When Ca2NiRu2 (R-3m) is calculated with DFT (PBEsol), the shear modulus of elasticity is 22 GPa and the E is 58 GPa.

We ran r2SCAN meta-GGA on Sr2Pt2Al (Immm) and found that its shear modulus of elasticity is 33 GPa and its E is 84 GPa.